HISS gives V_O near the interface of amorphous HfO₂ deposited on monolayer WSe₂ (d = 2.0 Å from interface 1 into a-HfO₂, local coordination 3 × Hf) (remark: one site in one model; one charge is only metastable; the defect moves or rebonds away from this site; includes a wider rearrangement of the stack; a lower structure may be missing; the same calculation in HSE06 missed its lab check) a defect level (+2/+1) above the valence band edge of monolayer WSe₂ of 2.15 eV and a defect level (+2/0) above the valence band edge of monolayer WSe₂ of 1.94 eV.

HISS predicts that V_Se with an added N in the near-interface region of amorphous Al₂O₃ on a WSe₂ monolayer (1.6 Å from interface 1 in monolayer WSe₂) (remark: one site in one model; includes a wider rearrangement of the stack; the same calculation in HSE06 missed its lab check) has a defect level (0/-1) above the valence band edge of monolayer WSe₂ of 0.42 eV.